a single Ti adatom on Zn(0001) / r2SCAN+rVV10 (remark: functionals disagree on its spin) / shortest distance to an Zn atom at the transition state of the lowest-barrier hop: 2.62 Å / transition-state height above the clean surface's topmost atom, for the lowest-barrier hop: 1.90 Å / QTAIM (Bader) charge at the saddle point of the lowest-barrier hop: 0.72 e / absolute Hirshfeld spin moment of the adatom at the saddle point of the easiest hop: 2.50 μ_B